Calculations on As on Ge's site next to As on Ge's site in rutile GeO2 in P42/mnm (charge +1, spin 1/2, about C2v symmetry, nucleus: O with 2 Ge at 1.87 to 1.88 Å and 1 As at 1.94 Å, 1.94 Å from the atom with the most spin, mean of 2 alike) with HSE06 (remark: this charge is never the stable one) yield a net p spin on the atom (in its PAW sphere) of 0.056 electrons.
Calculations on the Ni$_\text{Zn}$ defect in Zn$_{2}$SnO$_{4}$ (zinc orthostannate) in P4$_{1}$22, No. 91 (on the 4a site with 6 O neighbours at a mean 2.13 Å) with r2SCAN with HSE06 band edges (remark: a further charge may be stable; this method missed its lab check) yield a highest stable charge of 2 e and a lowest stable charge of 0.00 e.
With RPBE//r2SCAN+rVV10, we obtain for the reaction Cu(tfac)* → Cu vacancy + Cu(tfac)(g) (tfac = trifluoroacetylacetonate) at a top Cu atom (originally bonded to 3 Cl) on (110) surface of CuCl (1.60 nm² cell) (remark: not checked against measurements; the whole slab distorted, so it may not be the real surface) a desorption energy of the etch product of 0.29 eV.
Calculations on the ligand transfer F* + TiCl4 → Cl* + TiFCl3, which hands Cl to a top Y atom (originally bonded to 8 F) on (010) surface of YF$_{3}$ (1.66 nm² cell) with transition-state theory on r2SCAN+rVV10 (remark: this method missed its lab check on barriers; a higher saddle may lie on the way; a lower path may exist; the products lie above the transition state; the saddle may be that of another motion) yield a log10 of the rate of crossing the barrier in s⁻¹ (from the gas at 1 Torr, per free site, 250 °C) of 4.2, a log10 of the rate of crossing the barrier in s⁻¹ (from the gas at 1 Torr, per free site, 350 °C) of 3.7, a log10 of the rate constant of crossing the barrier in s⁻¹ (from the adsorbed state, 150 °C) of 4.9, a log10 of the rate constant of crossing the barrier in s⁻¹ (from the adsorbed state, 250 °C) of 6.4 and a log10 of the rate constant of crossing the barrier in s⁻¹ (from the adsorbed state, 350 °C) of 7.4.
With r²SCAN, we obtain for cleavage along the (101) plane of TiO$_{2}$ (titanium dioxide) in P4$_{2}$/mnm, No. 136 (rutile-type structure, cut between atomic planes 0.97 Å apart, with O outermost on both sides) (remark: not checked against measurements) a rigid work of separation (both faces together, unrelaxed) of 3.94 J/m², a peak traction (in rigid separation) of 33.7 GPa, an opening at the peak traction of 0.41 Å and a rigid work of separation per broken bond of 1.55 eV.
Calculations on the Hf$_\text{Y}$-V$_\text{Y}$ complex in cubic yttrium oxide in Ia$\bar{3}$, No. 206 (charge -1, spin 1/2, on the Y site with 6 O at a mean 2.28 Å and the Y site with 6 O at a mean 2.28 Å, about C1 symmetry, nucleus: O with 3 Y at 2.28 to 2.40 Å, with the most spin) with DD-PBE0 on HSE06 geometries (remark: this charge is never the stable one) yield an isotropic ¹⁷O hyperfine coupling a of -41.7 MHz, an axial ¹⁷O hyperfine coupling b (A∥ = a + 2b) of -128 MHz, a quadrupole coupling eQVzz/h of ¹⁷O of -16.2 MHz and a net spin on the atom (in its Voronoi cell) of 0.898 electrons.
Calculations on a Cl atom (bonded to Si) of intact adsorbed SiHCl3 on bare m-ZrO$_{2}$($\bar{1}$11) surface (coverage 0.75 per nm²) with r2SCAN ΔSCF on r2SCAN+rVV10 geometries (remark: its lab check passed, but had no case like this; at best metastable, as a reacted form is lower) yield a core-level Cl 2p3/2 binding energy (from the vacuum level of the adsorbate-free surface, calibrated to one measured line) of 204.13 eV.
Calculations on an F atom (bonded to Sn of the surface) of reacted MoF6 (split into F5Mo (on O and Sn) and F (on Sn)) on bare (110) surface of rutile SnO$_{2}$ (coverage 0.78 per nm²) with PBEsol ΔSCF on r2SCAN+rVV10 geometries (remark: its lab check passed, but had no case like this; other products may be lower) yield a core-level F 1s binding energy (from the vacuum level of the adsorbate-free surface, calibrated to one measured line) of 689.58 eV.
Calculations on a Zn atom (bonded to 4 O; 3.19 Å from the defect) at an O vacancy (charge 0; the missing O was bonded to 2 In and 2 Zn; nearest metals Zn at 1.5 Å, Zn at 1.6 Å, In at 2.3 Å, In at 2.6 Å and Zn at 2.9 Å) in amorphous ternary oxide containing indium and zinc in a mole ratio of 1 to 2 with r²SCAN (remark: such values missed their lab check; a learned potential made the glass) yield a quadrupole coupling C_Q of ⁶⁷Zn of 27.4 MHz and a field-gradient asymmetry η of 0.17.
Calculations on the third intermediate in the aqueous cleavage of the Ta-O bond of TaO(OH)2-OTaO(OH)2 (a cluster model of Ta2O5) by HO2⁻ (keeping its O-O bond) (3 further explicit waters, etchant at 1 mol/L, a path on which the metal first binds the new group; at this point: with the bond whole and a new group other than water on the metal) with ωB97M-V/SMD//B3LYP-D4 yield a Ta-O Wiberg bond order (bond to the leaving group) of 0.86.
Calculations on a Zn atom (bonded to 4 O; 2.48 Å from the defect) at an O vacancy holding two H (charge +2; as one H on metal and a hydroxyl; the missing O was bonded to 3 In and 1 Zn; nearest metals In at 2.0 Å, Zn at 2.3 Å, In at 2.4 Å, In at 2.8 Å and Zn at 2.8 Å) in amorphous 2:1:3 indium-gallium-zinc oxide with HSE06 on r2SCAN geometries (remark: such values missed their lab check; a learned potential made the glass) yield a quadrupole coupling C_Q of ⁶⁷Zn of 18.4 MHz.
Calculations on the band of the in-plane vibration of H bonded to three Mo (the lower in wavenumber of 2 such; one mode per cell) at the reacting site after the step NH3 → NH2* + H* (NH3 dissociates at a bond to H) on half a monolayer of O in threefold-hollow sites on Mo(110), 2×1 (1.1 nm² cell) with PBEsol (remark: such values missed their lab check in r2SCAN+rVV10; the product may have lower forms) yield a harmonic wavenumber of 767 cm-1.
With r²SCAN, we obtain for an O atom (bonded to 1 In and 2 Ga; 2.67 Å from the defect) at interstitial H (charge -1; as H on metal; nearest metals Ga at 1.7 Å, In at 2.2 Å, In at 2.8 Å, Ga at 2.9 Å and Ga at 3.1 Å) in amorphous ternary oxide containing indium and gallium in a mole ratio of 2 to 1 (remark: such values missed their lab check; a learned potential made the glass; the structure isn't a minimum in HSE06; usually not the lowest form at this charge) a quadrupole coupling C_Q of ¹⁷O of 4.26 MHz and a field-gradient asymmetry η of 0.69.
Calculations on interstitial oxygen close to the interface of o-Hf$_{0.5}$Zr$_{0.5}$O$_{2}$(100) with amorphous Al$_{2}$O$_{3}$ (0.6 Å into the orthorhombic Hf0.5Zr0.5O2 from interface 1, bonded to 1 Al + 1 Hf + 1 O + 1 Zr at charge +2, bonded to 1 Al + 1 Hf + 1 Zr at charge -2) with HSE06 (remark: one site in one model; the defect moves or rebonds away from this site) yield a net spin moment (charge state +2) of 0.00 μB, a length of the O atom's shortest bond, to O (charge state +2) of 1.446 Å and an intrinsic atomic orbital (IAO) charge of the O atom (charge state +2) of -0.39 e.
Calculations on aqueous Si-Br hydrolysis on post-halogen-etch Si (Si(SiH$_{3}$)$_{3}$-Br cluster) with H$_{3}$O⁺ as the acid (no further explicit waters, etchant at 1 mol/L, direct path with no adduct) with ωB97M-V/C-PCM//B3LYP-D4 (remark: this method missed its lab check; the change with temperature is unreliable; with so few waters the barrier may be far off) yield a log10 of the Eyring rate per bond in s⁻¹ (80 °C, 1 mol/L of etchant) of -16.0 and a log10 of the Eyring rate per bond in s⁻¹ (160 °C, 1 mol/L of etchant) of -11.9.
Calculations on a wurtzite Al$_{0.67}$Sc$_{0.33}$N(0001) capacitor with short-circuited Mo(110) electrodes (8 cation planes thick, ordered alloy with zigzag chains of the rarer cation, bcc Mo strained to fit the film, single domain, with 1/3 O added for each outermost cation at its top interface, polarized toward the top interface) with PBEsol on r2SCAN+rVV10 geometries (remark: the same calculation in HSE06 missed its lab check; an interface reacted) yield an electron barrier (interface that the polarization points away from) of 0.75 eV, an electron barrier (interface that the polarization points toward) of 0.99 eV, a hole barrier (interface that the polarization points away from) of 2.07 eV and a hole barrier (interface that the polarization points toward) of 1.83 eV.
Calculations on an In atom (neighbours O at 2.07, 2.08, 2.12, 2.24 and 2.34 Å; nearest metal Zn at 3.00 Å; 2.47 Å from the defect) at an O vacancy with one H 3.5 Å away (charge 0; as H on metal; the missing O was bonded to 2 In, 1 Ga and 1 Zn; the metals nearest to the vacant site are Zn at 1.9 Å, In at 1.9 Å, Zn at 2.7 Å, In at 2.7 Å and In at 3.5 Å) in amorphous 4:1:1 indium-gallium-zinc oxide with r²SCAN (remark: not checked against measurements; a learned potential made the glass; it may ionize in a larger cell; this method's Ga and In couplings were 30 to 70% too small in two measured radicals; the isotropic part lacks core polarization; this form is never the stable one in HSE06) yield an isotropic ¹¹⁵In hyperfine coupling of 57.2 MHz, a principal ¹¹⁵In hyperfine value (smallest in size) of 53.5 MHz, a principal ¹¹⁵In hyperfine value (middle in size) of 54.2 MHz and a principal ¹¹⁵In hyperfine value (largest in size) of 63.9 MHz.
Calculations on the P-4m2 phase of InAlP$_{2}$ with carbon substituted for 3.12% of its indium atoms (3.4×10²⁰ dopants per cm³) (ordered alloy, periodic array of neutral dopants, at the undoped r2SCAN lattice, site symmetry m, no spin-orbit coupling) with TASK on r2SCAN geometries (remark: not checked against measurements; another form is close in energy, and other methods may prefer it; other states lie between the host-like edges; the band edge that is followed isn't the host's outermost in this method) yield a calculated change in the band gap on doping (between the host-like band edges) of 0.012 eV.
With optB88-vdW, we obtain for C (carbon) in P6$_{3}$/mmc, No. 194 (graphitic structure, in shear on (10-10) along [-12-10], other stresses relaxed) (remark: past the first instability in r2SCAN+rVV10) a true shear stress (at 21% shear strain) of 83.2 GPa, a true shear stress (at 22.8% shear strain) of 88.6 GPa, a true shear stress (at 24.5% shear strain) of 93.7 GPa, a true shear stress (at 28% shear strain) of 102.4 GPa, a true shear stress (at 31.5% shear strain) of 105.8 GPa and a true shear stress (at 35% shear strain) of 104.7 GPa.
With DD-RSH-CAM, we obtain for the Sc$_\text{Hf}$ defect in t-hafnium oxide (remark: less sure for a partly filled d or f shell; this method missed its lab check) a transition level above valence band (+1/-1) of 2.23 eV and a transition level below conduction band (+1/-1) of 5.12 eV.
With PBEsol, we obtain for the band of the wag of SiH2 bonded to C and Si (mixed with the rock of CH3 bonded to Si; Si-C stretch of CH3 bonded to Si; one mode per cell) at the reacting site after the step SiH3CH3(g) → SiH2CH3* + H* (at the two atoms of one dimer (bare Si and bare Si)) on bare Si(001) slab with the (2×1) reconstruction (2.4 nm² cell) (remark: not checked against measurements; the product may have lower forms; rough, from few k-points) an infrared intensity (per cell, summed over both in-plane directions) of 18 km/mol.
Calculations on a (110)-stacked superlattice of MgO and ZnO, both in the sodium chloride structure (3 and 1 cation planes in turn, stress-free, space group Pmmm, pseudocubic axes a ≤ b, single domain at 0 K and fixed strain) with r2SCAN+rVV10 with PBEsol's Born charges and ε∞ (remark: not checked against measurements; r2SCAN+rVV10 misses the rise in permittivity seen in real (Be,Mg)O films) yield a mean static permittivity of 11.8, a static permittivity normal to the layers of 11.3, a static permittivity along a of 11.8, a static permittivity along b of 11.8 and a static permittivity along c of 11.7.
Calculations on an O atom (bonded to 4 Zn; 3.46 Å from the defect) at interstitial H (charge -1; as H on metal; nearest metals Zn at 1.6 Å, Ga at 2.2 Å, Ga at 2.6 Å, Ga at 3.0 Å and Zn at 3.1 Å) in amorphous In-Ga-Zn oxide (In:Ga:Zn = 1:1:4) with LAK on r2SCAN geometries (remark: such values missed their lab check; a learned potential made the glass; usually not the lowest form at this charge; includes a lasting rearrangement of the glass) yield a quadrupole coupling C_Q of ¹⁷O of 1.35 MHz.
With B3LYP-D4/C-PCM with no outer waters, we obtain for aqueous-phase [Cu(NH$_{3}$)(H$_{2}$O)$_{5}$]3+ (octahedral, triplet) a O-H bond length of the most positive H of 0.977 Å, a zero-point energy of 438.8 kJ/mol and a coordination number of Cu of 6.